Computed values

Within PBEsol, Mg3SbH3 in Pm-3m, #221 is found to have a lowest q = 0 optical phonon frequency ν_opt (minus sign if imaginary) of -409.1 cm-1 and a ⟨ε_∞⟩ of 7.054.
A 2D sheet of MoSeTe (ε_biax = +1% in plane) was studied in PBE, where its lowest q = 0 optical phonon frequency ν_opt (minus sign if imaginary) equals 132.9 cm-1.
Within MACE-MPA-0 (machine-learned potential), Co2ZnAs in Fm-3m, #225 is found to have a lowest q = 0 optical phonon frequency ν_opt (minus sign if imaginary) of 150.2 cm-1.
TiWSi4 in Amm2, #38 was studied in SevenNet-0 (machine-learned potential), where its lowest q = 0 optical phonon frequency ν_opt (minus sign if imaginary) equals 112.6 cm-1.
Ge5Si7 in Pmm2, #25 was studied in PET-OMAD-S (machine-learned potential), where its lowest q = 0 optical phonon frequency ν_opt (minus sign if imaginary) equals 64.83 cm-1.
Within PET-MAD-S 1.6 (machine-learned potential), Nb2CSn MAX phase in P63/mmc is found to have a lowest q = 0 optical phonon frequency ν_opt (minus sign if imaginary) of 65.75 cm-1.
Within PET-OMat-S (machine-learned potential), Ir3Cu3Al2 in R-3m is found to have a lowest q = 0 optical phonon frequency ν_opt (minus sign if imaginary) of -46.48 cm-1.
W4VN5 in I4/m was studied in SevenNet-l3i5 (machine-learned potential), where its lowest q = 0 optical phonon frequency ν_opt (minus sign if imaginary) equals 28.29 cm-1.
Within PBEsol, ordered Sn0.5Ge0.25Si0.25 in P-4m2, #115 ((001)-plane biaxial strain: +1%, cell clamped out of plane) is found to have a lowest q = 0 optical phonon frequency ν_opt (minus sign if imaginary) of 57.37 cm-1.
Within PET-OMat-S (machine-learned potential), CdHfNSb in P3m1 is found to have a lowest q = 0 optical phonon frequency ν_opt (minus sign if imaginary) of 52.29 cm-1.
Within PET-OMAD-S (machine-learned potential), ordered AlP0.75Sb0.25 in R3m, #160 is found to have a lowest q = 0 optical phonon frequency ν_opt (minus sign if imaginary) of 51.68 cm-1.
Within SevenNet-0 (machine-learned potential), marcasite-type RuAs2 in Pnnm, #58 (under uniaxial strain of +1.5% in the [010] direction) is found to have a lowest q = 0 optical phonon frequency ν_opt (minus sign if imaginary) of 65.99 cm-1.
Within MACE-MPA-0 (machine-learned potential), HfAu2 in I4/mmm (at 2 GPa) is found to have a lowest q = 0 optical phonon frequency ν_opt (minus sign if imaginary) of 100.4 cm-1.
Within SevenNet-0 (machine-learned potential), SiP2O7 in P6_3/m, #176 (+3% biaxial strain parallel to (0001)) is found to have a lowest q = 0 optical phonon frequency ν_opt (minus sign if imaginary) of 65.26 cm-1.
ScPb2TaO6 in Amm2, #38 (-2% biaxial strain parallel to (001)) was studied in PBE, where its lowest q = 0 optical phonon frequency ν_opt (minus sign if imaginary) equals 53.28 cm-1.
Ca2BiTaO6 in P4/mmm was studied in MACE-MPA-0 (machine-learned potential), where its lowest q = 0 optical phonon frequency ν_opt (minus sign if imaginary) equals -230.8 cm-1.
Within CHGNet 0.3.0 (machine-learned potential), dhcp Al in P63/mmc (+1% biaxial strain in the (0001) plane) is found to have a lowest q = 0 optical phonon frequency ν_opt (minus sign if imaginary) of 37.82 cm-1.
Within MACE-MPA-0+D3(BJ) (machine-learned potential), ScTaO4 in I-4m2, #119 is found to have a lowest q = 0 optical phonon frequency ν_opt (minus sign if imaginary) of 101.5 cm-1.
Within PBE, Cu2ZnSnSe4 in I-42m, #121 (+1% biaxial strain parallel to (100)) is found to have a lowest q = 0 optical phonon frequency ν_opt (minus sign if imaginary) of 57.66 cm-1.
SrPbTiSnO6 in Pmmm, #47 was studied in MACE-MPA-0 (machine-learned potential), where its lowest q = 0 optical phonon frequency ν_opt (minus sign if imaginary) equals -227.1 cm-1.
Mg6Zn2CN in P4/mmm, #123 was studied in PBE, where its lowest q = 0 optical phonon frequency ν_opt (minus sign if imaginary) equals 93.40 cm-1.
Within LDA, CdI2-type PtO2 is found to have a lowest q = 0 optical phonon frequency ν_opt (minus sign if imaginary) of 526.1 cm-1.
CdI2-type HfS2 was studied in rev-vdW-DF2, where its lowest q = 0 optical phonon frequency ν_opt (minus sign if imaginary) equals 155.5 cm-1.
Within PBEsol, SrS2 in I4/mcm, #140 is found to have a lowest q = 0 optical phonon frequency ν_opt (minus sign if imaginary) of 51.11 cm-1, a ⟨ε_∞⟩ of 5.776 and a directionally averaged long-wavelength refractive index of 2.403.
Hf3Ru2N5 in Immm, #71 was studied in SevenNet-l3i5 (machine-learned potential), where its lowest q = 0 optical phonon frequency ν_opt (minus sign if imaginary) equals -265.4 cm-1.
diamond (C) (+1.2% biaxial strain parallel to (001)) was studied in SCC-DFTB (tight binding), where its lowest q = 0 optical phonon frequency ν_opt (minus sign if imaginary) equals 1348 cm-1.
AgSrAs in P4_2/mmc, #131 was studied in PBEsol, where its lowest q = 0 optical phonon frequency ν_opt (minus sign if imaginary) equals -73.11 cm-1.
Within PET-OMAD-S (machine-learned potential), ordered Si0.5Ge0.125Sn0.375 in Cmm2, #35 is found to have a lowest q = 0 optical phonon frequency ν_opt (minus sign if imaginary) of 48.92 cm-1.
NbMoN2 in P-6m2, #187 was studied in PET-OMat-S (machine-learned potential), where its lowest q = 0 optical phonon frequency ν_opt (minus sign if imaginary) equals 104.1 cm-1.
AgAl in P-6m2, #187 ((0001)-plane biaxial strain: +2.4%, cell clamped out of plane) was studied in PET-MAD-S 1.6 (machine-learned potential), where its lowest q = 0 optical phonon frequency ν_opt (minus sign if imaginary) equals 115.2 cm-1.
Within LDA, BSbO4 in I4_1/amd, #141 is found to have a lowest q = 0 optical phonon frequency ν_opt (minus sign if imaginary) of 71.11 cm-1.
ScBN2 in Pna2_1, #33 was studied in PET-OMAD-S (machine-learned potential), where its lowest q = 0 optical phonon frequency ν_opt (minus sign if imaginary) equals 115.7 cm-1.